r2SCAN meta-GGA gives the HgMgSe2(100) surface in Pna2_1 (11.1 Å thick film) a specific surface energy of 0.3 J m-2.